Calculated properties

Task: estimate the LDA result for a LaAu2GaSn(1 0 0) slab in P4/nmm (d_slab = 9.1 Å) (remark: doubtful: it includes the strain energy of another functional's geometry).
Answer: surface energy γ 1.18 J/m2

Q: What does r2SCAN+rVV10 give for a BaNiSi(0 0 1) slab in Cmce (d_slab = 7.5 Å)?
A: The surface energy γ is 1.33 J/m2.